[rSCAN] Pt2NiPdSi2 (P-4m2), 1 + 1 superlattice: formation energy per atom = -0.64 eV atom⁻¹
[PBEsol] TiTaWVC2 (No. 6), SL with (m, n) = (1, 1) (remark: doubtful: it includes the strain energy of another functional's geometry): formation energy per atom = -0.52 eV atom⁻¹